Simulation summary

crystal & symmetry & system & theory & remark & result & measured \\
\hline
corundum-type In$_{2}$O$_{3}$ & - & $\mathrm{Ga_{In}}$ center, dopant: Ga, 12.5% & DFT-PBE & - & lattice constant a 5.517 Å; lattice constant c 14.63 Å; mean distance from the doped site to its 6 nearest neighbours 2.077 Å; change in volume per atom -3.187 % & - \\
wolframite-type InVO4 & P2/c & (010) surface, 17.2 Å film & DFT-PBE & - & calculated smallest direct gap 1.633 eV & - \\
Ge6Si & C2/m & (100) surface, 16.3 Å film, hydrogen-capped & DFT (LDA) & doubtful: it includes the strain energy of another functional's geometry & surface energy relative to the bulk and H2 molecules 0.172 J/m² & - \\
Cd2ZnS3 & P3m1 & Ga substituting for Zn, 1 in 4 & PET-OMat-S+D3(BJ) (machine-learned potential) & - & substitution energy 0.82 eV & - \\
ordered In$_{0.5}$Ga$_{0.5}$Se & #8 & free-standing 2D crystal, 1L & PBE+D3 & doubtful & electron affinity 4.19 eV & - \\
GeSi$_{2}$N$_{4}$ & #6 & neutral $\mathrm{Vac_{Ge}}$ center (site 2 of 2), 28-atom host supercell & DFT-HSE06 & - & calculated widest gap near the Fermi level 2.792 eV; net spin moment of the cell 4 μB; largest spin moment on one atom 0.742 μB & - \\
MoN (10$\bar{1}$0) surface & #194 & slab thickness = 9.8 Å & DFT-r2SCAN & - & density of states within about 0.2 eV of the Fermi level 0.478 states/eV per atom & - \\
Au$_{4}$Cu (10$\bar{1}$1) surface & #166 & slab thickness = 10.1 Å & DFT-r2SCAN & - & work function 5.02 eV & - \\
Y$_{2}$Hf$_{2}$O$_{7}$ pyrochlore & - & - & DFT-PBE & - & volume 13.2 Å³ per atom & - \\
ordered Si$_{1.5}$Ge$_{1.5}$N$_{4}$ & #6 & $\mathrm{C_{N}}$ center (site 5 of 8), dopant: C, 6.25% & DFT-r2SCAN & - & net spin moment of the cell 1 μB; largest spin moment on one atom 0.248 μB & - \\
GaAl$_{2}$InO$_{6}$ & #146 & neutral $\mathrm{Ga_{In}}$ center, pure-element reservoirs, 40-atom supercell & DFT-r2SCAN & - & defect formation energy -0.72 eV & - \\
Ti$_{2}$AlSi$_{3}$ (010) surface & #38 & slab thickness = 5.4 Å & DFT-PBEsol & - & surface energy 2.37 J/m² & - \\
ordered Al$_{1.5}$In$_{0.5}$O$_{3}$ & #7 & - & DFT-PBEsol & - & density 5.263 g/cm³; mean distance to the nearest neighbour 1.903 Å; lattice constant a 4.960 Å; lattice constant b 5.107 Å; lattice constant c 8.767 Å; β of the conventional cell 124.0 ° & - \\
CdZn$_{2}$O$_{3}$ & #146 & - & mBJ & - & mean electron mass 0.30 electron masses & - \\
InVO$_{3}$ & #161 & - & revTPSS & - & net moment 0.40 μB per atom & - \\
In$_{3}$GaTeSe$_{3}$ & #156 & $\mathrm{Sb_{Te}}$ center, 1/4 substitution & PBEsol+D3 & doubtful: the moment doesn't fit the electron count, so bands are partly filled on this k-mesh & calculated gap between filled and empty levels 0.000 eV & - \\
Hf$_{5}$C$_{2}$N$_{3}$ & #139 & - & PET-MAD-S 1.6 (machine-learned potential) & - & energy of formation -1.65 eV per atom & - \\
Nb$_{2}$Mo$_{2}$S$_{3}$Se$_{2}$Te$_{3}$ & #6 & - & SCAN & - & density of states within about 0.4 eV of the Fermi level 0.395 states/eV per atom & - \\
Hf$_{2}$RuNi (110) surface & #225 & slab thickness = 9.1 Å & rVV10 & - & calculated band gap 0.00 eV & - \\
ZnSnSb$_{2}$ (110) surface & #122 & slab thickness = 4.5 Å & DFT-HSE06 & - & ionization potential 5.20 eV & - \\
AgHF$_{2}$ (11$\bar{2}$0) surface & #166 & slab thickness = 9.3 Å & DFT-PBEsol & - & ionization potential 5.83 eV & - \\
YNbO$_{4}$ (100) surface & #4 & slab thickness = 5.2 Å & DFT-r2SCAN & doubtful: it includes the strain energy of another functional's geometry & surface energy 1.02 J/m² & - \\
ordered Ge$_{0.75}$Si$_{0.25}$ & #156 & neutral $\mathrm{Ge_{i}}$ center, Ge-rich environment, 32 atoms per supercell & DFT-r2SCAN & doubtful: the cell, or its vacuum, may be too small for this result & defect formation energy 3.76 eV & - \\
AgAl$_{3}$ & #12 & neutral $\mathrm{Vac_{Al}}$ center (next to 3 Ag and 9 Al), Ag-rich environment, 36 atoms per supercell & DFT-PBE & doubtful & defect formation energy 0.50 eV & - \\
BN & #187 & free-standing 2D crystal, thickness of 4 layers & DFT (LDA) & doubtful & ionization potential 6.14 eV & - \\
tetrataenite (NiFe) & - & (110)-oriented surface, slab thickness = 5.2 Å & DFT-PBE & - & work function 4.41 eV & - \\
4H-SiC & #186 & $\mathrm{Bi_{Si}}$ center (site 2 of 2), 1/16 substitution & r²SCAN+D4 & - & substitution energy 6.97 eV & - \\
W$_{2}$Mo & #139 & - & DFT-PBEsol & - & density of states within about 0.2 eV of the Fermi level 0.513 states/eV per atom & - \\
In$_{2}$Ga$_{2}$AlAs$_{5}$ & #8 & $\mathrm{Sn_{In}}$ center (site 1 of 2), 1/6 substitution & DFT-PBEsol & - & lattice constant a 7.196 Å; lattice constant b 4.149 Å; lattice constant c 17.03 Å; mean distance from the doped site to its 4 nearest neighbours 2.621 Å; change in volume per atom 0.831 % & - \\
CaGa$_{4}$O$_{7}$ & #15 & neutral $\mathrm{Vac_{Ga}}$ center (site 2 of 2), pure-element reservoirs, 24-atom supercell & PBEsol+D3(BJ) & doubtful: it includes the strain energy of another functional's geometry & defect formation energy 9.95 eV & - \\
SnSiGe2 & P3m1 & In substituting for Sn (site 3 of 3), 1 in 9 & DFT-PBE & - & calculated gap between filled and empty levels 0.000 eV & - \\
La$_{2}$Ti$_{2}$O$_{7}$ pyrochlore & - & - & B3LYP & - & calculated widest gap near the Fermi level 4.682 eV; calculated gap between filled and empty levels 4.682 eV & La2Ti2O7 (monoclinic perovskite, P21): band gap 3.8 eV \\